Compound  Symmetry  Case  Method  Remark  Total magnetic moment per atom [μB/atom]
(110)-oriented Co₄Ga₃Ge surface  P4/mmm  10.0 Å film  DFT-r2SCAN  doubtful  0.29